DFT results

| Crystal | Symmetry | Method | Remark | Formation enthalpy [eV/atom] |
|---|---|---|---|---|
| TiMoInC | P63mc | SevenNet-0 (machine-learned potential) | - | -0.47 |
| Y2CoNi4Si3 | P-4m2 | r²SCAN | - | -0.73 |
| Ti2ReS3Se3 | Cm | r2SCAN+SOC | doubtful: it includes the strain energy of another functional's geometry | -1.01 |
| PdPtSe4 | Pca21 | MACE-MPA-0 (machine-learned potential) | - | -0.25 |
| InP3N4 | Cm | AM05 | doubtful: it includes the strain energy of another functional's geometry | 0.21 |
| LaIrAg | Imma | HSE06 | - | -0.39 |
| HgGaCl4 | P-1 | SCAN+rVV10 | doubtful: it includes the strain energy of another functional's geometry | -1.13 |
| CaSc2Zn6 | P6/mmm | SG4 | - | -0.29 |
| CuOF | Pna21 | r2SCAN+D3(BJ) | - | -0.92 |
| Lu3Rh2Pt | P4/mmm | LDA | - | -1.03 |
| Fe7V6 | R-3m | r²SCAN | doubtful: it includes the strain energy of another functional's geometry | 0.06 |
| K3BiAs6Se12 | P-3 | PBEsol | - | -0.41 |